Formula; Space group; System; Method; Remark; Result
Pb2Mg2Sn2Te3Se3; Pc; superlattice, 2/2 stacking; DFT-PBEsol; doubtful: the gap is so narrow that the bands may be inverted; hole effective mass (harmonic mean over directions) 0.210 m0
BiSbTe2Se2; Cm; 1 + 1 superlattice; MVS; -; hole effective mass (harmonic mean over directions) 0.215 m0
LiLa2AuO2TeS; Pmm2; superlattice, 1/1 stacking; vdW-DF2; -; hole effective mass (harmonic mean over directions) 0.457 m0
TiSnS4; I-4; superlattice, 1/1 stacking; GLLB-SC; -; hole effective mass (harmonic mean over directions) 1.014 m0
YAgTe2; P-3m1; -; DFT-PBEsol; doubtful: the gap is so narrow that the bands may be inverted; hole effective mass (harmonic mean over directions) 0.190 m0
BaMgBiH; P4/nmm; -; DFT (r2SCAN); -; hole effective mass (harmonic mean over directions) 0.300 m0
BaSrIn2Sn2H2; Pc; superlattice, 2/2 stacking; TASK; -; hole effective mass (harmonic mean over directions) 0.095 m0
Sr2La2LiCuS2Te4; Amm2; superlattice, 1/1 stacking; DFT (r2SCAN); -; hole effective mass (harmonic mean over directions) 0.720 m0
ZnGa2Se4; P-42m; -; hybrid DFT (HSE06); doubtful; hole effective mass (harmonic mean over directions) 0.402 m0
Ag2AlGaO4; P-3m1; 3 + 3 superlattice; vdW-DF2; -; hole effective mass (harmonic mean over directions) 1.028 m0
SrLiCuO2; P-4m2; superlattice, 2/2 stacking; optB88-vdW; -; hole effective mass (harmonic mean over directions) 1.169 m0
HgCN2; R-3m; -; hybrid DFT (HSE06); doubtful; hole effective mass (harmonic mean over directions) 0.651 m0
SrCdBiH; P4/nmm; -; mTASK; -; "hole effective mass (harmonic mean over directions) 0.366 m0; optical transition energy (median) 4.144 eV"
Si4N4SO; Cm; -; hybrid DFT (HSE06); doubtful; hole effective mass (harmonic mean over directions) 2.511 m0
CsRb3Pt2Sb4; Amm2; -; DFT (r2SCAN); doubtful; hole effective mass (harmonic mean over directions) 0.666 m0
2H-CuGaO2; P63/mmc; -; hybrid DFT (HSE06); doubtful; hole effective mass (harmonic mean over directions) 2.583 m0
LaCmBr6; P-6; -; DFT-PBEsol; doubtful; hole effective mass (harmonic mean over directions) 1.510 m0
tetragonal BaO2; I4/mmm; -; AM05; -; hole effective mass (harmonic mean over directions) 2.939 m0
HfFeIrAl; F-43m; -; DFT (r2SCAN); -; hole effective mass (harmonic mean over directions) 0.257 m0
Ba2Sr2SeSTe2; Pm; 2 + 2 superlattice; MS1; -; hole effective mass (harmonic mean over directions) 0.517 m0
Ga3P2As; I-4m2; -; DFT (r2SCAN); -; hole effective mass (harmonic mean over directions) 0.194 m0
Al2SbAs; P-421m; superlattice, 2/2 stacking; DFT-PBEsol; -; "hole effective mass (harmonic mean over directions) 0.390 m0; polycrystalline shear modulus in the Voigt-Reuss-Hill approximation 20.69 GPa; polycrystalline Young's modulus (Hill) 55.33 GPa; optical transition energy (median) 3.792 eV; Poisson's ratio νH in the Hill approximation 0.337; hardness (Vickers, empirical estimate) 3.124 GPa"
MgPb2SnSe2S2; P21/m; superlattice, 2/2 stacking; DFT-PBEsol; doubtful: the gap is so narrow that the bands may be inverted; hole effective mass (harmonic mean over directions) 0.174 m0
AgGa2S3Br; Cm; -; DFT (r2SCAN); doubtful; hole effective mass (harmonic mean over directions) 1.157 m0
KAuAl2O4; P-6m2; superlattice, 1/1 stacking; DFT-PBEsol; doubtful; hole effective mass (harmonic mean over directions) 1.021 m0
ZnSiO3; R3c; -; DFT (LDA); -; hole effective mass (harmonic mean over directions) 1.990 m0
SiGeS4; I-4; superlattice, 1/1 stacking; hybrid DFT (HSE06); doubtful; hole effective mass (harmonic mean over directions) 1.220 m0
CsKAu2Cl8; C2; superlattice, 1/1 stacking; DFT (r2SCAN); doubtful; hole effective mass (harmonic mean over directions) 3.439 m0
CsRbMgCdSb2; Pmm2; superlattice, 1/1 stacking; DFT (r2SCAN); -; "hole effective mass (harmonic mean over directions) 0.421 m0; polycrystalline shear modulus in the Voigt-Reuss-Hill approximation 11.44 GPa; polycrystalline Young's modulus (Hill) 28.76 GPa; Poisson's ratio νH in the Hill approximation 0.257; aggregate compressional wave velocity VP 2.746 km s⁻¹; polycrystalline transverse sound velocity 1.571 km s⁻¹"
MgCN2; R-3m; -; DFT-PBEsol; -; hole effective mass (harmonic mean over directions) 1.171 m0
ZrSeHBr; R3m; -; r2SCAN+D3(BJ); -; hole effective mass (harmonic mean over directions) 0.741 m0
Bi2TaNbO8; P-1; superlattice, 2/2 stacking; mTASK; -; hole effective mass (harmonic mean over directions) 0.843 m0